First-principles data

compound & case & method & remark & result \\
\hline
V_O in amorphous In-Ga-Zn-O (In:Ga:Zn = 3:1:1 at. ratio) & 168-atom sample no. 6 & DD-PBE0 + transition-state theory with r²SCAN prefactors & a learned potential made the glass; not checked against measurements & log10 of the diffusivity's Arrhenius prefactor in cm²/s (charge +2, 100 to 400 °C) 0.2 \\
interstitial H in amorphous In-Ga-Zn-O with an In:Ga:Zn atomic ratio of 10:1:1 & 177-atom sample no. 1 & HSE06 (relaxed in HSE06) + transition-state theory with r²SCAN prefactors & a learned potential made the glass; the activation energy is too high, to judge by measurements & log10 of the diffusivity's Arrhenius prefactor in cm²/s (charge +1, 100 to 400 °C) -0.7 \\